DFT results

We ran r2SCAN+U on Sc2VO5 (C2) and found that its hole effective mass along b is 39 mₑ. We ran DFT (r2SCAN) on MgZn2-type GdOs2 and found that its mean Gd Bader volume is 15.4 Å3 and its mean Os Bader volume is 19.4 Å3. When Sr3Cu8Sn4 (P63mc) is calculated with DFT (r2SCAN), the number of 3d electrons per copper atom in filled states is 9.8, the copper 3d band centre (filled states only, Fermi level at zero) is -3.02 eV, the number of 5s electrons per tin atom in filled states is 1.6, the tin 5s band centre (filled states only, Fermi level at zero) is -7.56 eV, the number of 5p electrons per tin atom in filled states is 3.7 and the tin 5p band centre (filled states only, Fermi level at zero) is -2.53 eV. When Fe2TiO5 (P1) is calculated with r2SCAN+U, the magnetic polarization J is 0.32 T. When Ba2In3Sn (Pmm2) is calculated with DFT (r2SCAN), the average partial charge on barium by Bader partitioning is 1.27 e, the average partial charge on indium by Bader partitioning is -0.55 e and the average partial charge on tin by Bader partitioning is -0.88 e. When OsC3O3Cl2 (C2/m) is calculated with r2SCAN+rVV10, the calculated bandgap energy is 3.12 eV. We ran r2SCAN+rVV10 on GeClF (P1) and found that its electron effective mass me* at 9° to [1−1−1] is 1.0 mₑ, its electron effective mass me* at 21° to [101] is 1.9 mₑ and its electron effective mass me* at 16° to [11−1] is 2.6 mₑ. We ran r2SCAN shifted to the HSE06 gap on KIrIO6 (P312) and found that its n∞ is 2.18, its ε∞ is 4.75, its real part of the complex refractive index at 589 nm is 1.99, its long-wavelength refractive-index anisotropy is 0.517, its optical anisotropy Δn (589 nm) is 0.424 and its direct absorption onset at α = 1 μm⁻¹ is 1.66 eV.